Calculated properties

According to PBEsol, Ti12CuNi3 [I4/mmm, #139] has a volume of 14.8 Å³/atom.

At the r2SCAN level, HfPtNiIn [F-43m] shows an energy of formation of -0.67 eV/atom.

According to r2SCAN+SOC, Y replacing Sr in SrBi2O6 [P-31m, #162] (1 in every 6 substituted) has a substitution energy of -1.62 eV.

According to MACE-MPA-0 (machine-learned potential), a neutral vacancy on the Pd sublattice (site 1 of 4) in La3Pd8Cu [Cm, #8] (relative to the pure elements, supercell of 36 atoms) has a defect formation energy of 1.29 eV.

At the LDA level, a neutral vacancy on the Ge sublattice in Zr3CuAl3Ge2 [P-62m, #189] (relative to the pure elements, supercell of 27 atoms) (remark: doubtful: it includes the strain energy of another functional's geometry) shows a defect formation energy of 3.25 eV.

At the r2SCAN level, a (001)-oriented film of RhNbO4 (thickness ≈ 13 Å, indices referred to the ordered cell) shows an electron affinity of 5.53 eV.

According to r2SCAN+D3(BJ), Sr2SeI2 [C2/m, #12] has a shear modulus (Hill average) of 9.52 GPa, a Young's modulus (Hill average) of 24.24 GPa and a Poisson's ratio (Hill average) of 0.273.

According to SG4, the (110) face of HfTaC2 [P4/nmm, #129] (6.8 Å thick layer) has a calculated band gap of 0.00 eV.

At the vdW-DF2 level, a (100)-oriented film of TlInSe (approximately 11 Å thick, indexed in the ordered unit cell, with K on the outermost Tl sites) shows an ionization energy of 2.19 eV.

At the r2SCAN+SOC level, GeSiC [P1] shows a density of states within about 0.4 eV of the Fermi level of 0.137 states/eV per atom.

At the PBEsol level, the (110) surface of V2MoCr [P4/mmm] (8.4 Å film) shows a work function of 4.73 eV.

According to r2SCAN, neutral Ru on the Cu site in Ru2CoCu [P-6m2, #187] (36-atom supercell) (remark: doubtful) has a net spin moment of the cell of 14.3 μB.

At the r2SCAN level, the neutral Cu interstitial in AgIn5S4Se4 [P-42m, #111] (relative to the pure elements, supercell of 28 atoms) shows a defect formation energy of 0.59 eV.

At the HSE06 level, the (10-10) face of Hf2Pd3In [P-3m1, #164] (8.0 Å thick layer) shows a calculated band gap of 0.00 eV.

According to HISS, the (010) face of FeCo5 [Cmmm, #65] (21.0 Å thick layer) has a net moment of 2.06 μB/atom.

According to MACE-MPA-0 (machine-learned potential), a neutral Ir-on-Zn antisite (next to 4 Au, 2 Ir and 6 Zn) in IrAu2Zn5 [C2/m] (32-atom cell, from the pure elements) has a defect formation energy of 0.71 eV.

At the SG4 level, the (100) face of α-yttrium fluorosulfide (20.5 Å thick layer) (remark: doubtful: it includes the strain energy of another functional's geometry) shows a surface energy of 0.80 J/m2.

According to PBEsol, Ti2Pd [Fmmm] has a calculated band gap of 0.00 eV.

At the TPSS level, the (100) face of Pb5SSe3Te [I4mm, #107] (8.7 Å thick layer) shows an ionization energy of 4.53 eV.

According to r2SCAN, Ti3Ta2Ru4Co [P4mm, #99] has a density of states within about 0.4 eV of the Fermi level of 0.857 states/eV per atom.

According to LDA, the (001) face of NiAu6Cu5 [Immm, #71] (6.0 Å thick layer) has a density of states within about 0.2 eV of the Fermi level of 0.466 states/eV per atom.

At the r2SCAN level, neutral Ge on the As site in BaPd2GeAs [I4/mmm, #139] (relative to the pure elements, supercell of 30 atoms) shows a defect formation energy of 0.56 eV.

At the PBEsol level, Na9TaV2Te12 [P3m1] (remark: doubtful: the cell and its end members may not have kept one structure) shows an energy of mixing from Na3VTe4 and Na3TaTe4 in the I-43m structure of 0.973 meV/atom.

According to r2SCAN-L, Y replacing Ta in Ta4N5 [I4/m, #87] (1 in every 16 substituted) has a density of states within about 0.4 eV of the Fermi level of 0.183 states/eV per atom.